Computed values

InSc₃N₄ [R3m]
functional: PET-OMAD-S (machine-learned potential)
mean atomic volume: 14.5 A^3/atom

Cs₂Ca₂PAs [P4mm]
functional: MACE-MPA-0 (machine-learned potential)
mean atomic volume: 35.2 A^3/atom